The reaction HfCpCl3 → C5H4Cl3Hf* + H* (by C-H scission; HfCpCl3 = trichloro(cyclopentadienyl)hafnium) at a full inhibitor layer of butanethiol (bound by BuSH → C4H9* + S* + ½ H2; 2.7 per nm²) on bare W(110) (1.48 nm² cell) was studied in r2SCAN+rVV10 (remark: the inhibitors move aside, over an unknown barrier), where its reacting C···H separation at the transition state equals 1.53 angstrom, its reacting H···W separation at the transition state equals 1.82 angstrom and its reacting C···W separation at the transition state equals 2.29 angstrom.
Within r2SCAN+rVV10, the reaction Hf(OtBu)4 → C16H35HfO4* + H* (by C-H scission; Hf(OtBu)4 = tetrakis(tert-butoxo)hafnium) at a full inhibitor layer of trimethoxy(propyl)silane (bound by Si(nPr)(OMe)3 → SiC6H15O3* + ½ H2; 1.9 per nm²) on clean Ru(0001) (1.57 nm² surface unit cell) (remark: an unconfirmed saddle; the inhibitors move aside, over an unknown barrier) is found to have a reacting C···H separation at the transition state of 1.58 angstrom, a reacting H···Ru separation at the transition state of 2.11 angstrom and a reacting C···Ru separation at the transition state of 2.27 angstrom.